Cl2 H1 K1 [#140] / TM (remark: doubtful: it includes the strain energy of another functional's geometry) / E_f -1.3 eV atom⁻¹
Co4 Cu1 Ru2 [#160] / PBEsol / E_f 0.2 eV atom⁻¹
Bi1 Fe2 N1 Sb1 Sr2 [#8] / HSE06 (remark: doubtful: it includes the strain energy of another functional's geometry) / E_f -0.5 eV atom⁻¹
Na2PbI4 [Imma], Imma order with 62% unlike pairs / LDA (remark: doubtful: it includes the strain energy of another functional's geometry) / E_f -1.2 eV atom⁻¹
C2 Ca1 Co1 Fe1 [#119] / PET-OMat-S (machine-learned potential) / E_f -0.1 eV atom⁻¹
Cd2 S7 Zn5 [#160] / r2SCAN / E_f -0.9 eV atom⁻¹
Al1 Ga2 P1 Te3 [#8] / PBEsol / E_f -0.3 eV atom⁻¹
LaLuCu2O6 [R32] / optB88-vdW (remark: doubtful: it includes the strain energy of another functional's geometry) / E_f -2.2 eV atom⁻¹
Ta2NbIr3Al3 [Amm2] / SCAN (remark: doubtful: it includes the strain energy of another functional's geometry) / E_f -0.8 eV atom⁻¹
C8H5ClP4 [P-1] / r²SCAN+D3(BJ) / E_f 0.2 eV atom⁻¹
Pt5Cu3 [P4/mmm] / MACE-MPA-0 (machine-learned potential) / E_f -0.1 eV atom⁻¹
As3 Cr1 Mo1 P1 [#8] / HSE06 / E_f -0.1 eV atom⁻¹